{"formula": "Ge₂HfO₈Zr", "sg": "I4̄", "case": "neutral missing O atom (site 1 of 2), supercell size: 24 atoms", "xc": "HSE06@PBE", "calculated largest eigenvalue gap in the neighborhood of the Fermi level [eV]": 3.910, "calculated gap between the highest occupied and lowest unoccupied levels [eV]": 3.910}
{"formula": "ordered AlP₀.₂As₀.₈", "sg": "R3m", "xc": "DFT-PBEsol", "calculated largest eigenvalue gap in the neighborhood of the Fermi level [eV]": 1.271, "calculated gap between the highest occupied and lowest unoccupied levels [eV]": 1.271}